the study of adsorption in HSE06+D4 (starting from r2SCAN's structures) run on double perovskite MnMgLa₂O₆, (112̄) slab, slab: large finished: ΔE_ads(OH) at the HSE06-D4 level = 1.05 eV
the study of adsorption in HSE06+D4 (starting from r2SCAN's structures) run on RhGaO₃ (#12), (100) slab, slab: large finished: ΔE_ads(OH) at the HSE06-D4 level = 0.44 eV
the study of adsorption in HSE06+D4 (starting from r2SCAN's structures) run on Os₂Mg₃O₈ (#12), (311̄) slab, slab: large finished: ΔE_ads(OH) at the HSE06-D4 level = 0.34 eV
the study of adsorption in HSE06+D4 (starting from r2SCAN's structures) run on Bi3SnTa3WO16 (P-1), (100) surface, slab: large finished: ΔE_ads(OH) at the HSE06-D4 level = 1.53 eV
the study of adsorption in HSE06+D4 (starting from r2SCAN's structures) run on FeAlO3 (R-3), (0001) surface, slab: large finished: ΔE_ads(OH) at the HSE06-D4 level = 1.22 eV
the study of adsorption in HSE06+D4 (starting from r2SCAN's structures) run on Au₃LuO₆ (#164), (0001) slab, slab: large finished: ΔE_ads(OH) at the HSE06-D4 level = 2.31 eV
the study of adsorption in HSE06+D4 (starting from r2SCAN's structures) run on SrCuAuO4 (C2/c), (010) surface, slab: large finished: ΔE_ads(OH) at the HSE06-D4 level = 0.55 eV
the study of adsorption in HSE06+D4 (starting from r2SCAN's structures) run on AlTaO4 (C2/m), (001) surface, slab: large finished: ΔE_ads(OH) at the HSE06-D4 level = 1.71 eV
the study of adsorption in HSE06+D4 (starting from r2SCAN's structures) run on IrInZnMgTeO₈ (#4), (100) slab, slab: large finished: ΔE_ads(OH) at the HSE06-D4 level = 1.29 eV
the study of adsorption in HSE06+D4 (starting from r2SCAN's structures) run on titanium(IV) oxide (#139), (110) slab, slab: large finished: ΔE_ads(OH) at the HSE06-D4 level = 2.25 eV
the study of adsorption in HSE06+D4 (starting from r2SCAN's structures) run on YLa₃O₆ (#206), (111) slab finished: ΔE_ads(OH) at the HSE06-D4 level = 0.89 eV
the study of adsorption in HSE06+D4 (starting from r2SCAN's structures) run on Tm2GeO5 (P21/c), (100) surface finished: ΔE_ads(OH) at the HSE06-D4 level = 2.13 eV